| Formula | Symmetry | Method | Mean distance from the Sb site to its 8 nearest neighbours [Å] |
|---|---|---|---|
| Sb2InSe4Cl | C2/m | GGA-PBEsol | 3.061 |